GGA-PBEsol predicts that CaPdAg in Imma has a calculated electronic band gap of 0.00 eV.

HSE gives BaSrAuAs in F-43m (constrained to the BaSrAuSb lattice) a calculated electronic band gap of 0.94 eV.

r2SCAN0 gives ordered Cd0.4Hg0.4Zn0.2Se in R3m (+1.2% (10-10) biaxial strain) a calculated electronic band gap of 1.36 eV.

GGA-PBEsol predicts that Nb4Cu in C2/m has a calculated electronic band gap of 0.00 eV.